First-principles data

We ran r²SCAN with semicore states on an O atom (bonded to 3 Ga at 1.81 to 1.93 Å) in amorphous Ga-Zn mixed oxide with a molar Ga-to-Zn ratio of 5:1 (defect-free, quenched sample 1) (remark: such values missed their lab check; a learned potential made the glass) and found that its NQCC C_Q for ¹⁷O is 5.89 MHz.